DFT results

An In atom (bonded to 6 O at 2.10 to 2.43 Å) in amorphous In-Ga-Zn oxide (In:Ga:Zn = 4:2:3) (defect-free, quenched sample 2) was studied in HSE06 on r²SCAN geometries (remark: such values missed their lab check, which had only other elements; a learned potential made the glass; the sign means little, as η is near 1), where its quadrupole coupling C_Q of ¹¹⁵In equals 270 MHz.
Within r2SCAN meta-GGA, aluminum in Fm-3m, No. 225 ((111)[11-2] shear at a constant hydrostatic pressure of 8 GPa, other stress components relaxed, stress and strain relative to the hydrostatic state) is found to have a distance between the Al-Al neighbours that the load stretches most (at 0% shear strain) of 2.752 Å, a distance between the Al-Al neighbours that the load stretches most (at 1.4% shear strain) of 2.770 Å, a distance between the Al-Al neighbours that the load stretches most (at 3.5% shear strain) of 2.798 Å, a distance between the Al-Al neighbours that the load stretches most (at 7% shear strain) of 2.848 Å, a distance between the Al-Al neighbours that the load stretches most (at 10.5% shear strain) of 2.902 Å and a distance between the Al-Al neighbours that the load stretches most (at 14% shear strain) of 2.958 Å.
HF₂⁻-induced Si–Si cleavage of SiH₂F-SiH₃ in water (cluster model for Si) (1 M etchant, 3 more waters treated explicitly, associative channel) was studied in r²SCAN-D4/SMD//B3LYP-D4 (remark: this method missed its lab check), where its Gibbs energy barrier at 25 °C (largest rise from the reactants or any minimum reached first) equals 65.3 kJ/mol and its log10 of the Eyring rate per bond in s⁻¹ (25 °C, 1 mol/L of etchant) equals 1.4.
Zr-site Cu in zirconium diboride in P6/mmm, No. 191 (chemical-potential range limited by precipitation of the pure elements or by vacancies forming spontaneously, without other compounds as competing phases) was studied in r2SCAN meta-GGA (remark: not checked against measurements; may not be converged with the cell's size), where its solution energy (Zr-rich, Cu from bulk Cu) equals 4.93 eV and its solution energy (B-rich, Cu from bulk Cu) equals 1.73 eV.
gaseous BF3(C2H4) was studied in PBE0-D3(BJ), where its dipole moment equals 0.76 D, its HOMO energy equals -8.39 eV, its computed HOMO-LUMO gap equals 8.02 eV, its zero-point energy equals 170.0 kJ/mol, its standard entropy at 298 K equals 374 J/(mol K) and its harmonic wavenumber of the strongest infrared band equals 1465 cm-1.
Within B2GP-PLYP-D3(BJ)//ωB97X-D3(BJ), the gas-phase dissociative electron attachment e⁻ + Mo(PhEt)(CO)3 → Mo(PhEt)(CO)2⁻ + CO (PhEt: ethylbenzene) (remark: not checked against measurements) is found to have a thermochemical threshold energy at 0 K of 1.06 eV.
Within DFT (PBEsol), Pca2₁ Hf₀.₅Zr₀.₅O₂ with 6.25% Ge on the cation sites (coherent with the (111) plane of the polar phase at +1% biaxial strain, in its own most stable orientation, one SQS supercell (Hf₁₅Zr₁₅Ge₂O₆₄)) (remark: not checked against measurements) is found to have an energy relative to the polar Pca21 film of 0.0 meV per formula unit.
one Pd atom on free-standing monolayer 1T-HfS2 with one S vacancy in the upper face (where it lands from above, in a periodic sheet of 47 atoms) was studied in r²SCAN+rVV10, where its highest filled level relative to the vacuum (on the atom's side) equals -6.43 eV and its lowest empty level relative to the vacuum (on the atom's side) equals -4.92 eV.
the gas-phase reaction Pt(CH3)3Cp → Pt(CH3)2Cp + CH3 was studied in a collision-limit estimate on ωB97M(2)//PBE0-D3(BJ) with Lindemann falloff (remark: not checked against measurements), where its log10 of an upper bound on the rate constant in s⁻¹ (300 °C, in 100 Pa of N2) equals -2.4.
anatase TiO2 with 1 Al for Ti and 1 V for Ti in 16 formula units (lowest arrangement found, stress-free, space group P1, the ideal anatase cell's axes a ≤ b, single domain at 0 K and fixed strain) was studied in r²SCAN+rVV10 with PBEsol's Born charges and ε∞ (remark: this method missed its lab check; the cell is polar, so this may be a frozen ferroelectric's response), where its mean static permittivity equals 42.9, its static permittivity along a equals 50.3, its static permittivity along b equals 48.9 and its static permittivity along c equals 29.6.
Within optB88-vdW//rev-vdW-DF2, the reaction N2* → 2 N* on Mo(110) precovered with 10.7 O per nm² (1.12 nm² cell) (remark: the same calculation in rev-vdW-DF2 missed its lab check on clean surfaces' barriers; the layer rearranges into a higher form than its reference, and a lower one may exist; the layer has a lower arrangement that the search missed; the barrier may be far too high, as the path may not begin at the reactant's lowest pose) is found to have a reverse activation barrier from the separately adsorbed products of 3.57 eV.
the gas-phase dissociative ionization e⁻ + Ge(allyl)Me3 → Ge(allyl)Me2⁺ + CH3 + 2 e⁻ was studied in PBE0-D3(BJ)//ωB97X-D3(BJ) (remark: not checked against measurements), where its thermochemical threshold energy at 0 K equals 9.33 eV.
Within r²SCAN+rVV10, the reaction [C6H6N]* + HfCp(NMe2)3 → NMe2* + [C6H6N]Hf(C5H5)(NMe2)2 (HfCp(NMe2)3 = (cyclopentadienyl)tris(dimethylamido)hafnium) at a full inhibitor layer of aniline (bound by aniline + OH* → C6H6N* + H2O; 4.2 per nm²) on a-HfO₂ slab with 6.7 surface OH per nm² (slab cell with a surface area of 1.19 nm²) (remark: not checked against measurements; from a constrained structure, not a true saddle; one patch of a glass that a learned potential made) is found to have a transition-state energy (relative to the separated reactants) of 2.73 eV and an activation barrier (from the adsorbed state) of 3.46 eV.
Within ωB97M-V//ωB97X-D3(BJ), the gas-phase dissociation RuH(PF3)4⁺ → Ru(PF3)4 + H⁺ (remark: not checked against measurements) is found to have a dissociation energy at 0 K of 9.01 eV.
Within RPBE//rev-vdW-DF2, CO adspecies on the Si-terminated (011) surface of PtSi (cell axes b < a < c) (remark: the same calculation in rev-vdW-DF2 missed its lab check on binding energies) is found to have a harmonic free energy of adsorption at 10 Pa (200 °C) of 0.77 eV, a harmonic free energy of adsorption at 10 Pa (300 °C) of 0.99 eV and a harmonic free energy of adsorption at 10 Pa (400 °C) of 1.21 eV.
Within PBEsol (partly with r²SCAN force constants) + T-matrix and Boltzmann transport, N-site P in β-silicon nitride (N(6h) site, charge state 0, P displaced off-site on relaxation, isotropic average) (remark: the same calculation in r2SCAN missed its lab check; may not be converged in the phonon mesh; this method makes the pure crystal's conductivity far too high; a defect's relative effect may be much too large) is found to have a threshold defect concentration (lowering the lattice thermal conductivity at 300 K by 10%) of 7.4e+18 cm⁻³ and a threshold defect concentration (lowering the lattice thermal conductivity at 300 K by 50%) of 1.1e+20 cm⁻³.
Within r²SCAN-D4//ωB97X-D3(BJ), the gas-phase dissociative ionization e⁻ + ZnMe(SMe) → Zn(SMe) + CH3⁺ + 2 e⁻ (remark: not checked against measurements) is found to have a thermochemical threshold energy at 0 K of 13.04 eV.
an isolated slab with 3 metal-atom layers built from bulk antipolar Pbca Hf₀.₅Zr₀.₅O₂ in the (100) orientation (pristine surface, alternating planes of hafnium and zirconium, indexed using lattice parameters 10.0, 5.2 and 5.1 Å) was studied in LDA on r²SCAN+rVV10 geometries (remark: not checked against measurements; it may have no barrier to the lower form; only metastable), where its surface energy (mean of both faces) equals 2.36 J/m², its energy relative to the bulk monoclinic (P21/c) phase equals 1331.5 meV per cation and its magnitude of the difference between its faces' vacuum levels equals 0.20 eV.
Within DFT (PBEsol), iron in Im-3m, No. 229 is found to have an atomic magnetic moment of Fe of 2.11 μB.
the surface step Ir(PF₃)(ads) → Ir(ads) + PF₃(ads) on IrAl(110) with mixed Al/Ir termination was studied in r²SCAN+rVV10//rev-vdW-DF2 (remark: the same calculation in rev-vdW-DF2 missed its lab check; no saddle, as the path falls straight to the products), where its energy of the proposed path's top above the adsorbed reactant equals 1.16 eV.
a single niobium atom substituted into the iridium lattice 2.2 Å beneath the (111) face was studied in RPBE on rescaled rev-vdW-DF2 geometries (remark: the same calculation in rev-vdW-DF2 missed its lab check on pure metals), where its substitution energy (Nb taken from solid Nb, Ir returned to solid Ir) equals -2.64 eV and its segregation energy (from the like site 4.4 Å deep, negative if this site is favored) equals -0.61 eV.
Cr on Si's site in 4H-SiC in P63mc (4H polytype, charge 0, spin 1, on the quasi-cubic site of Si, about C3v symmetry, nucleus: Si with 4 C at 1.88 to 1.90 Å, 3.12 Å from the atom with the most spin, mean of 3 alike) was studied in DD-PBE0 on HSE06 geometries (remark: the isotropic part lacks core polarization), where its isotropic ²⁹Si hyperfine coupling a equals -13.8 MHz and its axial ²⁹Si hyperfine coupling b (A∥ = a + 2b) equals -1.14 MHz.
Interstitial Cu in wurtzite indium nitride in P6₃mc, No. 186 (Cu chemical potential of -0.23 eV relative to its elemental reference) was studied in r²SCAN with HSE06 band edges + a hydrogenic model with r²SCAN's band mass (remark: an unsure finite-size correction; a lower state may be missing; not checked against measurements), where its formation energy with Fermi level at valence band top (charge 0) equals 1.88 eV.
Within HSE06 (partly with r²SCAN force constants) + T-matrix and Boltzmann transport, Be on C's site in C in Fd-3m (charge -2, no free-carrier scattering, 1e20 defects/cm³) (remark: the same calculation in r2SCAN missed its lab check on dopants that give free carriers; from a small supercell, whose images affect the defect strongly) is found to have a reduction of the lattice thermal conductivity at 300 K of 43 % and an added thermal resistivity at 300 K of 0.28 m K/kW.
Within PBEsol + Boltzmann transport, Si-terminated C49 ZrSi2(110) with a flat, clean surface (cut with its top layer 0.52 Å above the next (Zr) layer, primitive surface cell) (remark: the same calculation in r2SCAN missed its lab check on pure metals; a lower electronic state was found but not used) is found to have a diffuseness 1 - p of electron scattering (share of drift momentum lost, 0 if specular) of 0.711, an added resistivity times thickness per surface of a thick film (averaged over current directions) of 38.78 μΩ cm nm, an added resistivity times thickness per surface of a thick film (current along [001]) of 22.18 μΩ cm nm, an added resistivity times thickness per surface of a thick film (current along [1-10]) of 55.58 μΩ cm nm, a diffuseness 1 - p of electron scattering (share of drift momentum lost, 0 if specular) (before relaxation) of 0.694 and an added resistivity times thickness per surface of a thick film (if it were fully diffuse) of 54.54 μΩ cm nm.
Within rev-vdW-DF2//r²SCAN+rVV10, trimethylaluminium adsorbed on a full inhibitor layer of aniline (bound by aniline → C6H6N* + ½ H2; 1.9 per nm²) on clean (0001) facet of Ru (slab cell with a surface area of 1.57 nm²) (remark: not checked against measurements) is found to have a molecular adsorption energy (negative if bound) of -1.31 eV.
Within r²SCAN molecular dynamics, the recoil ejection of GeH2 from the surface of (100) face of Si₀.₅Ge₀.₅, 2×1 reconstructed and covered with one hydrogen per dimer atom, after gaining 0.8 HF units per square nanometer (kick along the outward normal to the group GeH2 as a whole, which has 1 Ge-Si and 1 Ge-Ge bonds to the surface and whose Ge lies 1.38 Å below the highest atom, 1.22 nm² cell at 0 K, one trajectory after a recoil of 5.391 eV) is found to have a largest displacement in the slab (as the GeH2 comes clear) of 0.41 Å.
Within r²SCAN+rVV10//rev-vdW-DF2, the reaction SiCl2N(C(CH3)(NCH3))(CH3)* → Me-amd* + SiCl2* on Ni/Si-terminated NiSi(010) (axes b < a < c) (Me-amd: N,N'-dimethylacetamidinate) (remark: the same calculation in rev-vdW-DF2 missed its lab check) is found to have an activation barrier from the adsorbed reactant of 0.50 eV.
the gas-phase ion-pair formation e⁻ + HfCl(NMe2)3 → Hf(NMe2)3⁺ + Cl⁻ + e⁻ was studied in B2GP-PLYP-D3(BJ)//ωB97X-D3(BJ) (remark: not checked against measurements), where its thermochemical threshold energy at 0 K equals 7.38 eV.
Within r2SCAN meta-GGA, an In atom (bonded to 6 O; 3.07 Å from the defect) at interstitial H (charge -1; as a hydroxyl; nearest metals Ga at 2.5 Å, In at 2.6 Å, Zn at 2.8 Å, Zn at 2.9 Å and In at 3.1 Å) in amorphous InGaZnO₄ (remark: such values missed their lab check, which had only other elements; a learned potential made the glass; it may ionize in a larger cell; metals trap two of the electrons, and in HSE06 such forms are almost never as stable as charge +1) is found to have a quadrupole coupling C_Q of ¹¹⁵In of 109 MHz and a field-gradient asymmetry η of 0.49.
A B atom (in BCl; bonded to Cl, and to 4 W of the surface) of reacted BCl3 (split into BCl (on W) and 2 × Cl (on W)) on uncovered (110) face of tungsten (at a coverage of 0.88/nm²) was studied in PBEsol ΔSCF on r²SCAN+rVV10 geometries (remark: its lab check passed, but had no case like this; other products may be lower), where its core-level B 1s binding energy (from the Fermi level, calibrated to one measured line) equals 188.72 eV.
Within r²SCAN+rVV10, polar Pca2₁ Hf₀.₅Zr₀.₅O₂ containing B on 12.5% of cation sites together with compensating O-site vacancies on 3.12% of O sites (stress-free, single Hf₁₄Zr₁₄B₄O₆₂ special quasirandom structure, collective polarization reversal through the nonpolar tetragonal intermediate) (remark: the tetragonal structure is no minimum here, so the path may pass by others) is found to have a mean travel of the anions relative to the cations of 0.452 Å and an effective charge of an anion over its travel of -1.96 e.